A neutral S vacancy (site 1 of 7) in MgCd2Zn4S7 (space group Cm) (28-atom cell) was studied in HSE06, where its calculated width of the largest electronic gap close to EF equals 2.334 eV and its calculated HOMO-LUMO gap equals 2.334 eV.